Simulation summary

Task: estimate the r2SCAN on HSE06 geometries result for a B vacancy defect neighboring C incorporated on the B sublattice (Vac_{B}–C_{B}) in BN in #216 (charge 0, spin 1, about Cs symmetry, nucleus: N with 3 B at 1.51 to 1.52 Å, with the most spin) (remark: in a test radical the isotropic part was over 25% off the all-electron value).
Answer: isotropic hyperfine parameter A_iso of ¹⁴N 29.5 MHz and ¹⁴N anisotropic hyperfine constant b (A∥ = a + 2b) 14.0 MHz

Task: estimate the DFT-HSE06 result for the N self-interstitial neighboring Hf incorporated on the Al sublattice (N_{i}–Hf_{Al}) in 2H-AlN (charge +1, spin 1/2, about C1 symmetry, nucleus: N with 4 Al at 1.86 to 1.90 Å, 3.68 Å from the atom with the most spin, mean of 2 alike).
Answer: isotropic hyperfine parameter A_iso of ¹⁴N 6.11 MHz, ¹⁴N anisotropic hyperfine constant b (A∥ = a + 2b) 1.63 MHz, ¹⁴N NQCC -0.44 MHz, η 0.57, integrated spin magnetization in the atom's Voronoi volume 0.029 electrons and s-orbital spin population in the atom's PAW sphere 0.002 electrons

Q: What does DFT-HSE06 give for the N self-interstitial neighboring Mn incorporated on the Ga sublattice (N_{i}–Mn_{Ga}) in wurtzite GaN in #186 (charge +1, spin 2, about Cs symmetry, nucleus: N with 1 N at 1.27 Å, 1 Mn at 1.83 Å and 1 Ga at 1.89 Å, part of the defect, 1.83 Å from the atom with the most spin) (remark: a state with opposed spins is lower; not HSE06's ground state)?
A: The isotropic hyperfine parameter A_iso of ¹⁴N is 4.07 MHz, the ¹⁴N anisotropic hyperfine constant b (A∥ = a + 2b) is 6.26 MHz, the ¹⁴N NQCC is -1.46 MHz, the η is 0.46, the integrated spin magnetization in the atom's Voronoi volume is 0.360 electrons and the s-orbital spin population in the atom's PAW sphere is 0.009 electrons.